DFT results

Within r2SCAN on r2SCAN+rVV10 geometries, a surface Ni atom (bonded to 4 Si, and to Br and Ti of the adsorbate; 0.3 Å above the adsorbate-free surface's top heavy atom; one of 2 alike) beside reacted TiBr4 (split into Br3Ti (on Ni and Si) and Br (on Si)) on pristine NiSi(010) in the Pnma setting with b as the smallest lattice parameter (coverage 0.89 per nm²) (remark: the thin slab distorts; the surface is metastable, as it has a lower form; other products may be lower) is found to have a Bader charge on Ni in the ground state of -0.35 e, a final-state partial charge on Ni from Bader analysis, including the charge of the core hole of 0.03 e and a range of initial-state Ni 2p3/2 core-level shifts among like atoms (max − min) of 0.21 eV.